DFT results

[r2SCAN+DMFT at 600 K with a fixed double counting, paramagnetic] Sn3Ru2Co4Hf3 in I4/mmm, double counting: fixed, bands: r2scan, kelvin: 600: DMFT gap in the paramagnetic phase = 0.0 eV, maximum persistent local moment μ_loc (one Cartesian component, paramagnetic DMFT) = 0.49 μ_B, largest equal-time local moment ⟨m_z²⟩^(1/2) from dynamical mean-field theory (DMFT) = 1.42 μ_B
[DFT (r2SCAN)] AlMnCa2Si2 in P-3m1, (0001)-oriented surface: surface formation energy = 0.75 J m⁻²
[r2SCAN+rVV10] K2SiC23NPF12 in Pm: V/N = 11.9 Å³/atom
[r2SCAN+rVV10] AlScPdTe5 in P4/nmm: E_f = -0.46 eV atom⁻¹
[DFT (r2SCAN)] Li6Ta3Cl13 in Fm-3m: magnetic moment = 0.00 μB per atom
[DFT (r2SCAN)] LiNO3 (lithium nitrate) in R-3c: elastic shear modulus = 31 GPa, Young's modulus of elasticity = 76 GPa
[r2SCAN+rVV10] In2CdGeAs4 in I-4, (2 1 1)-oriented surface: surface formation energy = 0.73 J m⁻²
[r2SCAN+U] Mo5AlO9 in P-3: B_0 = 207 GPa
[r2SCAN+DMFT at 600 K with a fixed double counting, paramagnetic] V2OsO6 in P-421m, double counting: fixed, bands: r2scan, kelvin: 600: DMFT gap in the paramagnetic phase = 0.0 eV, maximum persistent local moment μ_loc (one Cartesian component, paramagnetic DMFT) = 1.23 μ_B, largest equal-time local moment ⟨m_z²⟩^(1/2) from dynamical mean-field theory (DMFT) = 1.81 μ_B
[AFQMC on cohesion (against r2SCAN)] MoMg3O6 in R3: auxiliary-field quantum Monte Carlo correction to the cohesive energy = -0.06 eV atom⁻¹
[r2SCAN+rVV10] PtScGe2As5 in C2/m: magnetic moment = 0.00 μB per atom
[r2SCAN+rVV10] GaAt3 in C2/m: theoretical density = 6.66 g/cm^3
[r2SCAN+U] MnCu8La8O17 in P3m1: magnetic moment = 0.00 μB per atom
[DFT (r2SCAN)] Cr3TiEuAs5 in Pnma: E_f = -0.71 eV atom⁻¹
[r2SCAN+U] Ni2FeSbO6 in R3: magnetic moment = 0.50 μB per atom
[DFT (r2SCAN)] β-niobium subcarbide in P-31m, (11-22)-oriented surface: surface formation energy = 2.92 J m⁻²